First-principles data

Compound; Space group; Method; Shear modulus [GPa]; Young's modulus [GPa]; Poisson ratio; Density [g/cm³]; Hydrostatic bulk modulus [GPa]; Universal anisotropy index
Cs(H3PO4)(H2PO4); P21/c; DFT (r2SCAN); 7.9; 20.8; 0.31; 2.72; 16.1; 3.5